Computed values

DFT (PBEsol) gives the (100) surface of Zr3Al2 (space group P42/mnm) (7.6 Å film) a density of states within about 0.2 eV of the Fermi level of 1.262 states/eV per atom.

HISS predicts that the (110) face of HfS (space group I4$_1$md) (13.1 Å film) has an electron affinity of 2.54 eV.

PBEsol+SOC gives a Re atom occupying a Cu lattice site in stannite Cu$_2$ZnSiTe$_4$ (space group I$\bar{4}$2m) (1 in 10) (remark: doubtful: the moment doesn't fit the electron count, so bands are partly filled on this k-mesh) a net spin moment of the cell of 1.462 μB, a largest spin moment on one atom of 0.698 μB and a largest orbital moment on one atom, in size of 0.104 μB.

r2SCAN meta-GGA gives the (100) face of AuCu$_2$Zn (space group I$\bar{4}$m2) (5.6 Å film) a surface energy of 1.39 J/m2.

r2SCAN meta-GGA predicts that Sb substituting for Te in Mg2SiTe4 (space group I-42m) (1 in 20) has a substitution energy of 1.59 eV.

HSE06 hybrid DFT predicts that HfNi2As2 (space group P-3m1) has a density of states within about 0.4 eV of the Fermi level of 0.385 states/eV per atom.

r2SCAN+rVV10+SOC gives a 2D form of WReSSe$_3$ (space group Pmn2$_1$) (1 layer) a formation energy of -0.35 eV/atom.

DFT (PBEsol) gives Sc2FeRuCo4C2 (space group I4/mmm) a volume of 11.1 Å³/atom.

HSE06 hybrid DFT gives Ti$_2$TaZn$_6$ (space group P6/mmm) a density of states within about 0.4 eV of the Fermi level of 0.473 states/eV per atom.

r2SCAN+D3(BJ) gives the (100) surface of Rb3O4F (space group I4/mmm) (10.1 Å film) (remark: doubtful: it includes the strain energy of another functional's geometry) a surface energy of 0.40 J/m2.

DFT (PBEsol) predicts that a neutral O vacancy (site 1 of 2) in Ba$_3$Sc$_2$Cu$_2$O$_5$S$_2$ (space group I4/mmm) (28-atom cell, from the pure elements) has a formation energy of 6.37 eV.

r2SCAN meta-GGA predicts that MnRhNiGa (space group F$\bar{4}$3m) has a lattice constant a of 5.922 Å, a density of 9.155 g/cm³, a mean distance to the nearest neighbour of 2.564 Å and a shortest distance between two atoms of 2.564 Å.

MS-PBEl predicts that a Ru atom occupying a Pd lattice site in hexagonal PdTe (1 in 16) has a density of states within about 0.4 eV of the Fermi level of 0.542 states/eV per atom.

DFT (PBEsol) gives BaOsFeO$_6$ (space group P312) (remark: doubtful) a density of states within about 0.2 eV of the Fermi level of 0.491 states/eV per atom, a shear modulus (Hill average) of 39.15 GPa, a Young's modulus (Hill average) of 104.3 GPa, an elastic constant C11 of 210.2 GPa, an elastic constant C12 of 113.8 GPa and an elastic constant C13 of 62.74 GPa.

r2SCAN+SOC predicts that GaB$_4$P$_5$ (space group R3m) has a density of states within about 0.4 eV of the Fermi level of 0.069 states/eV per atom.

DFT (PBEsol) predicts that the (101) surface of Mg2Au3Bi (space group P4/mmm) (9.5 Å film) has a work function of 3.94 eV.

r2SCAN+SOC predicts that a Sn atom occupying a Si lattice site (6-fold site) in ZrNi$_6$Si$_4$ (space group P$\bar{6}$m2) (1 in 12) has a density of states within about 0.4 eV of the Fermi level of 0.485 states/eV per atom.

r2SCAN+rVV10 gives LaCo2Ga5 (space group Immm) a volume of 16.6 Å³/atom.

r2SCAN meta-GGA gives a thin film exposing the (010) face of Ba$_2$Ag$_2$Sn (about 13 Å thick (on the ordered crystal's own axes), with Zn for the outermost Ag) a calculated band gap of 0.00 eV.

r2SCAN meta-GGA predicts that a Bi atom occupying a Se lattice site in MgSe (space group P4$_2$/mnm) (1 in 16) has a net spin moment of the cell of 1 μB and a largest spin moment on one atom of 0.337 μB.

HSE06 hybrid DFT predicts that a neutral Ni vacancy in Ca$_3$Ni$_4$Sn$_4$ (space group I$\bar{4}$3m) (33-atom cell) has a density of states within about 0.4 eV of the Fermi level of 0.471 states/eV per atom.

DFT (PBEsol) predicts that the (0001) surface of K4PdAs2 (space group R-3m) (9.2 Å film) has a work function of 2.43 eV.

r2SCAN meta-GGA predicts that MnRhPt$_6$ (space group I4/mmm) has a density of states within about 0.4 eV of the Fermi level of 1.029 states/eV per atom and a largest spin moment on one atom of 4.120 μB.

HSE12s predicts that a (100) film of CoSn2 (about 13 Å thick, with Ge for the outermost Sn) has a calculated band gap of 0.00 eV.

PET-OMat-S (machine-learned potential) predicts that the (100) surface of Fe3Ni (space group Immm) (8.6 Å film) has a surface energy of 2.45 J/m2.

HSE06 hybrid DFT predicts that a neutral In vacancy (site 1 of 4) in In$_4$AlP$_4$Sb (space group Cm) (30-atom cell) (remark: doubtful) has a net spin moment of the cell of 1 μB.

TM gives a thin film exposing the (001) face of YbPdZn (about 8 Å thick, with Ce for the outermost Yb) (remark: 4f levels left out) a calculated band gap of 0.00 eV.

HSE06 hybrid DFT gives the (11$\bar{2}$0) face of InAl$_4$N$_2$P$_3$ (space group R3m) (3.6 Å film) a calculated band gap of 2.80 eV.

HSE06 hybrid DFT predicts that an As atom occupying a N lattice site (site 3 of 4) in InAl$_2$N$_2$P (space group Cm) (1 in 12) has a calculated widest gap near the Fermi level of 1.114 eV and a calculated gap between filled and empty levels of 1.114 eV.

DFT (PBEsol) predicts that the (11$\bar{2}$0) face of MgBeSe$_2$ (space group P3m1) (11.6 Å film) has an electron affinity of 2.90 eV.

DFT (PBEsol) gives La2Pt3AgSn4 (space group P-4m2) a density of states within about 0.4 eV of the Fermi level of 0.462 states/eV per atom.

r2SCAN meta-GGA gives a F atom occupying a N lattice site (next to 2 Hf, 3 Nb and 1 Zr) in HfZrNb$_2$N$_4$ (space group C2/m) (6.25% F) a density of states within about 0.4 eV of the Fermi level of 0.267 states/eV per atom.